Computed values

| Compound | Space group | Functional | Bulk modulus B<sub>0</sub> [GPa] |
|---|---|---|---|
| Rh<sub>3</sub>Se<sub>8</sub> | R-3, #148 | DFT-r2SCAN | 88 |